Simulation summary

r2SCAN, Reuss's bound at 300 K gives Ti5InSb2 (I4/mcm) a bulk modulus in the Reuss approximation at T = 300 K from the r2SCAN meta-GGA of 114.7 GPa.
r2SCAN, Reuss's bound at 300 K gives GeSi3O8 (Immm) a bulk modulus in the Reuss approximation at T = 300 K from the r2SCAN meta-GGA of 272.6 GPa.
r2SCAN, Reuss's bound at 300 K predicts that Sc2CuGa8 (P4/mmm) has a bulk modulus in the Reuss approximation at T = 300 K from the r2SCAN meta-GGA of 78.3 GPa.
r2SCAN, Reuss's bound at 300 K gives FeB-type HfSi a bulk modulus in the Reuss approximation at T = 300 K from the r2SCAN meta-GGA of 153.8 GPa.
r2SCAN, Reuss's bound at 300 K gives Ge3Si13 (P1) a bulk modulus in the Reuss approximation at T = 300 K from the r2SCAN meta-GGA of 90.4 GPa.
r2SCAN, Reuss's bound at 300 K predicts that ordered ZrSn0.25Si0.75 (P21/m) has a bulk modulus in the Reuss approximation at T = 300 K from the r2SCAN meta-GGA of 128.1 GPa.
r2SCAN, Reuss's bound at 300 K gives D022 NbAl3 (I4/mmm) a bulk modulus in the Reuss approximation at T = 300 K from the r2SCAN meta-GGA of 131.7 GPa.
r2SCAN, Reuss's bound at 300 K gives Y2ZrN3 (P-3m1) a bulk modulus in the Reuss approximation at T = 300 K from the r2SCAN meta-GGA of 192.4 GPa.
r2SCAN, Reuss's bound at 300 K gives calcium-ferrite-type CaCo2O4 a bulk modulus in the Reuss approximation at T = 300 K from the r2SCAN meta-GGA of 206.3 GPa.
r2SCAN, Reuss's bound at 300 K gives TiNb2C2 (R-3m) a bulk modulus in the Reuss approximation at T = 300 K from the r2SCAN meta-GGA of 228.6 GPa.
r2SCAN, Reuss's bound at 300 K predicts that Hf3Zr5N8 (R-3m) has a bulk modulus in the Reuss approximation at T = 300 K from the r2SCAN meta-GGA of 258.6 GPa.
r2SCAN, Reuss's bound at 300 K predicts that Zr2Co2Ga (Immm) has a bulk modulus in the Reuss approximation at T = 300 K from the r2SCAN meta-GGA of 135.6 GPa.
r2SCAN, Reuss's bound at 300 K predicts that Nb5Si3B (P63/mcm) has a bulk modulus in the Reuss approximation at T = 300 K from the r2SCAN meta-GGA of 205.5 GPa.
r2SCAN, Reuss's bound at 300 K predicts that SrV4O10 (P-1) has a bulk modulus in the Reuss approximation at T = 300 K from the r2SCAN meta-GGA of 88.4 GPa.
r2SCAN, Reuss's bound at 300 K gives D022 NbPd3 a bulk modulus in the Reuss approximation at T = 300 K from the r2SCAN meta-GGA of 207.2 GPa.
r2SCAN, Reuss's bound at 300 K predicts that B3 BeTe has a bulk modulus in the Reuss approximation at T = 300 K from the r2SCAN meta-GGA of 57.0 GPa. Measurements on it find a bulk modulus of 66.8 GPa.